Simulation summary

LDA gives a vanadium substitutional on hafnium (next to 3 S and 3 Se) in trigonal Hf2ZrS5Se in P3m1, No. 156 (x_V = 12.5%) a total magnetic moment per cell of 1 Bohr magnetons and a maximum local spin moment of 1.185 Bohr magnetons.
PBE+D3(BJ) gives monoclinic VNbSe4 in P2/m, No. 10 an average volume per atom of 20 A^3/atom.
PBE predicts that orthorhombic GeSi2O6 in C222, No. 21 has an average volume per atom of 15 A^3/atom.
LDA predicts that trigonal NiCuIn (11-20) in P3m1, No. 156 (film 8.4 angstroms in thickness) has an electron work function of 4.7 eV.
MACE-MPA-0 (machine-learned potential) gives Ag2Ni3Sn2 in Cm an average volume per atom of 17 A^3/atom.
PBE predicts that omega-zirconium (0001) in P6/mmm, No. 191 (film 11.5 angstroms in thickness) has a mean nearest-neighbour distance of 2.992 Å, a slab thickness between the outermost nuclei of 9.085 Å and a minimum distance between any two atoms of 2.912 Å.
PBEsol predicts that the (010) surface of monoclinic HfO2 in P21/c (5.2 Å film) has a calculated E_g of 2.0 eV. In experiments on bulk HfO2 (monoclinic, P21/c), the band gap is 6.0 eV (approximate).
PET-MAD-S 1.6 (machine-learned potential) gives the neutral selenium vacancy (site 3 of 3) in monoclinic ordered PtS0.5Se1.5 in Pm, No. 6 (24-atom cell, μ_i = μ_i(pure element)) (remark: doubtful: it includes the strain energy of another functional's geometry) a formation enthalpy of 1.9 eV.
PBEsol gives Y4AsPS3 in P-6m2 a Hill shear modulus of 32.76 GPa, a polycrystalline Young's modulus (Hill) of 85.23 GPa, a C11 of 121.6 GPa, a C12 of 64.81 GPa, a C13 of 33.63 GPa and a C33 of 135.8 GPa.
PBE+D3(BJ) gives a bromine substitutional on sulfur in trigonal HfTiS2Se2 in P-3m1, No. 164 (x_Br = 12.5%) a density of electronic states g(E) within roughly 0.4 eV on either side of the Fermi level of 0.329 states/eV per atom.
r2SCAN predicts that InAl2As3 in P3m1 has a calculated maximum bandgap in the neighbourhood of the Fermi energy of 1.456 eV and a calculated highest occupied to lowest unoccupied eigenvalue gap of 1.456 eV.
Stillinger-Weber (force field) gives gallium(III) nitride (10-10) (film 8.4 angstroms in thickness) a surface energy of 2.1 J/m^2.
PBEsol predicts that α-sodium metaaluminate (11-20) (film 8.6 angstroms in thickness) has an electron affinity of 1.9 eV.
PET-OMAD-S (machine-learned potential) predicts that orthorhombic WTaGe2Si2 in F222, No. 22 has an average volume per atom of 15 A^3/atom.
PET-OMat-S (machine-learned potential) predicts that monoclinic Nb2CN in C2/m, No. 12 has a ΔE_f of -0.8 eV/atom.
LDA predicts that a neutral tantalum-on-vanadium antisite defect (site 1 of 3) in trigonal TaVN2 in P3, No. 143 (36 atoms/cell) (remark: doubtful) has a density of electronic states g(E) within roughly 0.4 eV on either side of the Fermi level of 0.312 states/eV per atom.
PBE gives cubic TlAs (110) in F-43m, No. 216 (film 9.0 angstroms in thickness) an electron affinity of 4.4 eV.
HSE06@PBE predicts that a sheet of MoSSe in Cm (2 layers) has a calculated lowest direct band-gap energy E_dir of 1.904 eV.
LDA gives orthorhombic ordered Ga0.8Al0.2Sb in Imm2, No. 44 a calculated lowest direct band-gap energy E_dir of 0.392 eV. In the lab, Ga0.8Al0.2Sb (alloy, F-43m) shows a band gap of 0.94 eV (300 K, cast ingot, p-type 8.6e17 to 2.8e18 cm-3, optical).
PET-OMAD-S (machine-learned potential) predicts that monoclinic Ga6PNAs4 in Cm, No. 8 has a ΔE_f of -0.2 eV/atom.
LDA predicts that the (11-20) surface of AgGaSeTe in P3m1 (3.8 Å film) (remark: doubtful: the cells may differ in a second way, such as a distortion that only some of them made, so their differences needn't come from the stated change) has an electron affinity of 4.3 eV.
LDA gives triclinic HfZr3O4S2Te2 in P1, No. 1 a ΔE_f of -2.5 eV/atom.
r2SCAN predicts that Ga substituting for Al (next to 6 Al and 6 V) in TiV3Al2C2 in P3m1 (1 in 8) has a density of electronic states g(E) within roughly 0.4 eV on either side of the Fermi level of 0.489 states/eV per atom.
PBEsol gives the (100) surface of IrPtSi2 in Pmn21 (3.5 Å film) a surface energy of 1.7 J/m^2.